DFT results

| Crystal | Symmetry | System | Functional | Volume [Å^3/atom] |
|---|---|---|---|---|
| CoNiSi4 | R-3m | [0001] axis strained uniaxially by -1.5% | GFN1-xTB (tight binding) | 14.1 |